Calculated properties

distrontium cuprate (Sr2CuO3) [Immm, orthorhombic], uniaxial strain ε = +1% along [001]
functional: DFT-r2SCAN
remark: without LO-TO splitting
top optical phonon: 532 cm⁻¹

Sc2Ni8AlIn [Immm]
functional: DFT-r2SCAN
mean distance from In to its 8 nearest neighbours: 2.543 Å

Al2 Co2 Si1 [P-3m1, trigonal], uniaxial strain ε = -2% along [0001]
functional: vdW-DF3-opt2
volume: 12.6 Å³ per atom

Li1 Lu2 O6 Ru1 [P21/c, monoclinic]
functional: DFT-r2SCAN
remark: doubtful: differences from other cells or methods may come from unequal k-meshes, smearings or other settings
largest spin moment on one atom: 1.758 μB